When the (110) surface of YPd (Pm-3m) is calculated with r2SCAN, the work function φ is 3.21 eV.

We ran r2SCAN on the (31-2) surface plane of Sc4TaC4 (No. 12) and found that its work function φ is 3.55 eV.

We ran r2SCAN on the (101) surface of La4Ru (I41/amd) and found that its work function φ is 2.69 eV.

We ran r2SCAN on the (211) surface plane of bcc chromium and found that its work function φ is 3.95 eV. Measurements on Cr (Im-3m) find a work function of 4.5 eV (in vacuum).

When the (0001) surface plane of Hf3Zr2Hg2C2N2 (No. 166) is calculated with r2SCAN, the work function φ is 4.44 eV.

When the (110) surface of Cd12As7Te2 (C2/m) is calculated with r2SCAN, the work function φ is 4.92 eV.

When the (0001) surface plane of Ba5Bi3 (No. 193) is calculated with r2SCAN+rVV10, the work function φ is 1.81 eV.

We ran r2SCAN+rVV10 on the (0001) surface plane of CaSn2Te4 (No. 166) and found that its work function φ is 5.21 eV.

We ran r2SCAN on the (0001) surface plane of ScHfRe3Al (No. 164) and found that its work function φ is 3.58 eV.

We ran r2SCAN on the (11-21) surface of KPt3Ga2 (P6/mmm) and found that its work function φ is 3.87 eV.

When the (110) surface plane of Y2AgGa (No. 225) is calculated with r2SCAN, the work function φ is 3.58 eV.

We ran r2SCAN on the (110) surface plane of CaGa4 (No. 139) and found that its work function φ is 3.92 eV.

We ran r2SCAN on the (10-4) surface plane of Pd7Se2 (No. 14) and found that its work function φ is 5.00 eV.

When the (001) surface plane of RuSi2 (No. 12) is calculated with r2SCAN, the work function φ is 4.93 eV.

When the (001) surface of Ni3Os2Al6 (Immm) (no spin) is calculated with r2SCAN, the work function φ is 4.80 eV.

When the (310) surface plane of Na14Li (No. 87) is calculated with r2SCAN, the work function φ is 2.67 eV.